Computed values

We ran ωB97M-V//ωB97X-D3(BJ) on the electron-impact fragmentation of Mo(CO)₄(PH₃) gas into the anion Mo(CO)₃(PH₃)⁻ and the cation CO⁺ (remark: not checked against measurements) and found that its thermochemical threshold energy at 0 K is 14.69 eV.

When the aqueous cleavage of the Si-H bond of SiH3-H by F⁻ (3 further explicit waters, etchant at 1 mol/L, associative path) is calculated with B3LYP-D4/C-PCM (remark: this method missed its lab check), the Gibbs energy rise at 25 °C (between the two points that set ωB97M-V's barrier) is 117.7 kJ/mol.